| Crystal | System | Theory | Remark | Result |
|---|---|---|---|---|
| amorphous In-Ga-Zn oxide (In:Ga:Zn = 3:2:1) | In atom (bonded to 6 O at 2.02 to 2.50 Å), defect-free, quenched sample 5 | HSE06 on r2SCAN geometries | such values missed their lab check, which had only other elements; a learned potential made the glass | ¹¹⁵In nuclear quadrupole coupling constant (C_Q) -302 MHz |
| amorphous phase of In-Ga-Zn-O with 1:2:1 cation stoichiometry | In atom (bonded to 5 O; 2.95 Å from the defect) at interstitial H (charge +1; as a hydroxyl; nearest metals Ga at 2.3 Å, Ga at 2.4 Å, In at 2.8 Å, Ga at 2.9 Å and In at 3.0 Å) | r2SCAN | such values missed their lab check, which had only other elements; a learned potential made the glass; includes a lasting rearrangement of the glass | ¹¹⁵In nuclear quadrupole coupling constant (C_Q) -251 MHz; asymmetry parameter of the nuclear quadrupole interaction 0.63 |
| amorphous In-Zn oxide (In:Zn = 5:1) | In atom (bonded to 5 O at 2.08 to 2.16 Å), defect-free, quenched sample 3 | r2SCAN | such values missed their lab check, which had only other elements; a learned potential made the glass | ¹¹⁵In nuclear quadrupole coupling constant (C_Q) -239 MHz; asymmetry parameter of the nuclear quadrupole interaction 0.41 |
| amorphous phase of In-Ga-Zn-O with 2:1:1 cation stoichiometry | In atom (bonded to 5 O; to 6 O without the defect; 3.56 Å from the defect) at an O vacancy holding two H (charge 0; as two H on metals; the missing O was bonded to 1 In, 2 Ga and 1 Zn; nearest metals Ga at 1.7 Å, Zn at 1.8 Å, In at 2.2 Å, Ga at 3.1 Å and In at 3.7 Å) | HSE06 on r2SCAN geometries | such values missed their lab check, which had only other elements; a learned potential made the glass; the sign means little, as η is near 1 | ¹¹⁵In nuclear quadrupole coupling constant (C_Q) -183 MHz |
| amorphous phase of In-Ga-Zn-O with 5:1:3 cation stoichiometry | In atom (bonded to 5 O; 2.81 Å from the defect) at interstitial H (charge -1; as a hydroxyl; nearest metals Zn at 2.5 Å, Zn at 2.8 Å, In at 2.8 Å, In at 2.8 Å and Zn at 2.8 Å) | r2SCAN | such values missed their lab check, which had only other elements; a learned potential made the glass; it may ionize in a larger cell; metals trap two of the electrons, and in HSE06 such forms are almost never as stable as charge +1; includes a lasting rearrangement of the glass | ¹¹⁵In nuclear quadrupole coupling constant (C_Q) -254 MHz; asymmetry parameter of the nuclear quadrupole interaction 0.88 |
| amorphous oxide of In and Zn in the atomic ratio 2:1 | In atom (bonded to 6 O; 2.93 Å from the defect) at an O vacancy holding two H (charge +2; as one H on metal and a hydroxyl; the missing O was bonded to 4 In; nearest metals In at 2.1 Å, In at 2.3 Å, In at 2.3 Å, In at 2.7 Å and Zn at 3.7 Å) | HSE06 on r2SCAN geometries | such values missed their lab check, which had only other elements; a learned potential made the glass | ¹¹⁵In nuclear quadrupole coupling constant (C_Q) -217 MHz |
| amorphous phase of In-Ga-Zn-O with 1:4:1 cation stoichiometry | In atom (bonded to 6 O; 2.72 Å from the defect) at interstitial H (charge -1; as a hydroxyl; nearest metals Ga at 2.4 Å, In at 2.7 Å, Ga at 3.0 Å, Ga at 3.3 Å and Ga at 3.4 Å) | r2SCAN | such values missed their lab check, which had only other elements; a learned potential made the glass; metals trap two of the electrons, and in HSE06 such forms are almost never as stable as charge +1; includes a lasting rearrangement of the glass | ¹¹⁵In nuclear quadrupole coupling constant (C_Q) 147 MHz; asymmetry parameter of the nuclear quadrupole interaction 0.49 |
| amorphous oxide of In and Ga in the atomic ratio 1:5 | In atom (bonded to 6 O; 2.77 Å from the defect) at an O vacancy (charge 0; the missing O was bonded to 2 In and 2 Ga; nearest metals Ga at 1.0 Å, Ga at 2.2 Å, In at 2.2 Å, In at 2.8 Å and Ga at 3.2 Å) | r2SCAN | such values missed their lab check, which had only other elements; a learned potential made the glass | ¹¹⁵In nuclear quadrupole coupling constant (C_Q) -197 MHz; asymmetry parameter of the nuclear quadrupole interaction 0.87 |
| amorphous oxide of In and Zn in the atomic ratio 1:1 | In atom (bonded to 6 O; 3.54 Å from the defect) at interstitial H (charge -1; as H on metal; nearest metals Zn at 1.7 Å, Zn at 1.8 Å, Zn at 2.8 Å, Zn at 3.1 Å and In at 3.5 Å) | r2SCAN | such values missed their lab check, which had only other elements; a learned potential made the glass; usually not the lowest form at this charge | ¹¹⁵In nuclear quadrupole coupling constant (C_Q) -126 MHz; asymmetry parameter of the nuclear quadrupole interaction 0.21 |
| amorphous oxide of In and Ga in the atomic ratio 2:1 | In atom (bonded to 5 O; 3.37 Å from the defect) at interstitial H (charge -1; as H on metal; nearest metals Ga at 1.7 Å, In at 1.9 Å, Ga at 3.0 Å, In at 3.2 Å and In at 3.4 Å) | HSE06 on r2SCAN geometries | such values missed their lab check, which had only other elements; a learned potential made the glass; the structure isn't a minimum in HSE06; usually not the lowest form at this charge | ¹¹⁵In nuclear quadrupole coupling constant (C_Q) 121 MHz |
| amorphous In-Ga-Zn oxide (In:Ga:Zn = 2:3:1) | In atom (bonded to 4 O at 2.04 to 2.17 Å), defect-free, quenched sample 3 | HSE06 on r2SCAN geometries | such values missed their lab check, which had only other elements; a learned potential made the glass | ¹¹⁵In nuclear quadrupole coupling constant (C_Q) -381 MHz |
| amorphous phase of In-Ga-Zn-O with 4:1:1 cation stoichiometry | In atom (bonded to 6 O at 2.06 to 2.54 Å), defect-free quenched configuration #5 | r2SCAN | such values missed their lab check, which had only other elements; a learned potential made the glass | ¹¹⁵In nuclear quadrupole coupling constant (C_Q) -184 MHz; asymmetry parameter of the nuclear quadrupole interaction 0.38 |
| amorphous oxide of In and Ga in the atomic ratio 1:1 | In atom (bonded to 5 O; 3.73 Å from the defect) at an O vacancy holding one H (charge -1; as H on metal; the missing O was bonded to 2 In and 1 Ga; nearest metals Ga at 1.5 Å, In at 1.8 Å, In at 2.3 Å, Ga at 3.0 Å and Ga at 3.3 Å) | HSE06 on r2SCAN geometries | such values missed their lab check, which had only other elements; a learned potential made the glass; it may ionize in a larger cell; metals trap two of the electrons, and in HSE06 such forms are almost never as stable as charge +1 | ¹¹⁵In nuclear quadrupole coupling constant (C_Q) 245 MHz |
| amorphous oxide of In and Zn in the atomic ratio 1:2 | In atom (bonded to 6 O at 2.08 to 2.59 Å), defect-free quenched configuration #4 | r2SCAN | such values missed their lab check, which had only other elements; a learned potential made the glass | ¹¹⁵In nuclear quadrupole coupling constant (C_Q) -294 MHz; asymmetry parameter of the nuclear quadrupole interaction 0.76 |
| amorphous phase of In-Ga-Zn-O with 5:1:6 cation stoichiometry | In atom (bonded to 5 O at 2.06 to 2.65 Å), defect-free quenched configuration #5 | HSE06 on r2SCAN geometries | such values missed their lab check, which had only other elements; a learned potential made the glass | ¹¹⁵In nuclear quadrupole coupling constant (C_Q) 306 MHz |
| amorphous In-Ga oxide (In:Ga = 3:1) | In atom (neighbours O at 2.11, 2.14, 2.27, 2.28 and 2.37 Å; H at 1.84 Å; nearest metal Ga at 3.30 Å; 1.84 Å from the defect) at interstitial H (charge -1; as H on metal; nearest metals In at 1.8 Å, In at 2.1 Å, In at 2.8 Å, In at 2.9 Å and In at 3.5 Å) | LAK on r2SCAN geometries | such values missed their lab check, which had only other elements; a learned potential made the glass; usually not the lowest form at this charge; the sign means little, as η is near 1 | ¹¹⁵In nuclear quadrupole coupling constant (C_Q) 239 MHz; asymmetry parameter of the nuclear quadrupole interaction 0.92 |